Simulation summary

Within DFT (r2SCAN), Hf2Pt3Ag (space group P4mm) is found to have a DOS at the Fermi level of 0.28 per eV per atom. LaAsS (space group I4/mmm) was studied in DFT (r2SCAN), where its DOS at the Fermi level equals 0.088 per eV per atom. Within DFT (r2SCAN), Ti3Zn3N (space group Fd-3m) is found to have a DOS at the Fermi level of 0.60 per eV per atom. Y2ScAl3 (space group P4/mmm) was studied in DFT (r2SCAN), where its DOS at the Fermi level equals 0.40 per eV per atom. Ag₅Cu₂Ca₄ (space group #10) was studied in DFT (r2SCAN), where its DOS at the Fermi level equals 0.34 per eV per atom. Al₈Ca₃Sr (space group #160) was studied in DFT (r2SCAN), where its DOS at the Fermi level equals 0.43 per eV per atom. Within DFT (r2SCAN), Rh₅NiV₂ (space group #139) is found to have a DOS at the Fermi level of 0.59 per eV per atom. Within DFT (r2SCAN), In₂PdPr (space group #107) is found to have a DOS at the Fermi level of 0.44 per eV per atom. Within DFT (r2SCAN), BaAg2Zn5 (space group Immm) is found to have a DOS at the Fermi level of 0.47 per eV per atom. Pd₂Y₂B₂CN (space group #99) was studied in DFT (r2SCAN), where its DOS at the Fermi level equals 0.31 per eV per atom. Within DFT (r2SCAN), Al₆Sr₅ (space group #187) is found to have a DOS at the Fermi level of 0.58 per eV per atom. Within DFT (r2SCAN), CoZrSc (space group #8) is found to have a DOS at the Fermi level of 0.74 per eV per atom.